Computed values

DFT-r2SCAN gives V2W2BC3 (space group Cm, #8) a volumetric mass density of 11.22 g/cm^3, a mean NN distance of 2.002 Å, an a of 6.083 Å, a unit-cell parameter b of 6.413 Å, a c-axis length of 4.213 Å and a lattice angle β of the conventional cell of 111.6 °. DFT-r2SCAN gives Mn3CrCo4Ge4 (space group C2/m) a volumetric mass density of 8.086 g/cm^3, a mean NN distance of 2.448 Å, an a of 12.78 Å, a unit-cell parameter b of 4.055 Å, a c-axis length of 7.034 Å and a lattice angle β of the conventional cell of 123.2 °. DFT-r2SCAN gives CaMg5Zn2 (space group Immm, #71) a volumetric mass density of 2.732 g/cm^3, a mean NN distance of 2.849 Å, an a of 3.689 Å, a unit-cell parameter b of 8.687 Å, a c-axis length of 11.09 Å and a mean interatomic distance between zinc and its 7 nearest neighbouring atoms of 2.840 Å. DFT-r2SCAN gives Cu2GeSTeSe (space group P1) a volumetric mass density of 5.490 g/cm^3, a mean NN distance of 2.355 Å, a mean interatomic distance between selenium and its 4 nearest neighbouring atoms of 2.407 Å and a mean interatomic distance between tellurium and its 4 nearest neighbouring atoms of 2.558 Å. DFT-r2SCAN predicts that CuNi2In (space group Cmcm, #63) has a volumetric mass density of 9.471 g/cm^3, a mean NN distance of 2.529 Å, an a of 5.415 Å, a unit-cell parameter b of 9.017 Å, a c-axis length of 4.248 Å and a mean interatomic distance between copper and its 12 nearest neighbouring atoms of 2.632 Å. DFT-r2SCAN predicts that Y2VRh3 (space group R-3m, #166) has a volumetric mass density of 8.415 g/cm^3, a mean NN distance of 2.658 Å, an a of 5.587 Å, a c-axis length of 11.77 Å and a mean interatomic distance between rhodium and its 12 nearest neighbouring atoms of 2.897 Å. DFT-r2SCAN predicts that Rb2Ga2As2O (space group C2/m) has a volumetric mass density of 4.606 g/cm^3, a mean NN distance of 2.397 Å, an a of 12.21 Å, a unit-cell parameter b of 4.058 Å, a c-axis length of 8.041 Å and a lattice angle β of the conventional cell of 120.4 °. DFT-r2SCAN gives Sr2Ni4MgZn5 (space group Cmmm, #65) a volumetric mass density of 6.210 g/cm^3, a mean NN distance of 2.584 Å, an a of 5.443 Å, a unit-cell parameter b of 9.609 Å, a c-axis length of 7.784 Å and a mean interatomic distance between zinc and its 8 nearest neighbouring atoms of 2.618 Å. DFT-PBEsol gives Ti2RuFe2IrZnGa (space group I212121, #24) a volumetric mass density of 10.16 g/cm^3, a mean NN distance of 2.553 Å, an a of 5.924 Å, a unit-cell parameter b of 5.924 Å, a c-axis length of 11.84 Å and a mean interatomic distance between gallium and its 8 nearest neighbouring atoms of 2.560 Å. DFT-PBEsol gives Mg2InGa (space group F222, #22) a volumetric mass density of 4.674 g/cm^3, a mean NN distance of 3.020 Å, a mean interatomic distance between indium and its 12 nearest neighbouring atoms of 3.084 Å and a mean interatomic distance between magnesium and its 12 nearest neighbouring atoms of 3.084 Å. DFT-r2SCAN predicts that Y2Cu8Al3Ga (space group P-4m2, #115) has a volumetric mass density of 6.754 g/cm^3, a mean NN distance of 2.502 Å, an a of 6.361 Å, a c-axis length of 5.085 Å, a mean interatomic distance between aluminum and its 10 nearest neighbouring atoms of 2.616 Å and a mean interatomic distance between gallium and its 10 nearest neighbouring atoms of 2.630 Å. DFT-r2SCAN predicts that Ti3AlIr4Co16 (space group P-43m) (remark: doubtful) has a volumetric mass density of 10.77 g/cm^3, a mean NN distance of 2.458 Å, an a of 6.621 Å, a mean interatomic distance between titanium and its 16 nearest neighbouring atoms of 2.776 Å and a mean interatomic distance between aluminum and its 16 nearest neighbouring atoms of 2.769 Å. DFT-r2SCAN predicts that K2Ir2TeSe3 (space group Cm, #8) has a volumetric mass density of 7.075 g/cm^3, a mean NN distance of 2.720 Å, an a of 14.60 Å, a unit-cell parameter b of 3.944 Å, a c-axis length of 6.819 Å and a lattice angle β of the conventional cell of 98.60 °. DFT-HSE06 gives Be6Mn8Si6O24SeS (space group P23, #195) (remark: not the ground state) a volumetric mass density of 3.336 g/cm^3, a mean NN distance of 1.744 Å, an a of 8.320 Å, a mean interatomic distance between sulfur and its 4 nearest neighbouring atoms of 2.485 Å and a mean interatomic distance between selenium and its 4 nearest neighbouring atoms of 2.548 Å. DFT-HSE06 predicts that InGa2Al2P3Sb2 (space group C2, #5) has a volumetric mass density of 4.346 g/cm^3, a mean NN distance of 2.486 Å, an a of 5.820 Å, a unit-cell parameter b of 29.03 Å, a c-axis length of 5.831 Å and a lattice angle β of the conventional cell of 90.12 °. DFT-PBEsol gives Y3In3Se5S (space group Cm, #8) a volumetric mass density of 5.336 g/cm^3, a mean NN distance of 2.868 Å, an a of 6.970 Å, a unit-cell parameter b of 12.07 Å, a c-axis length of 8.027 Å and a lattice angle β of the conventional cell of 106.8 °.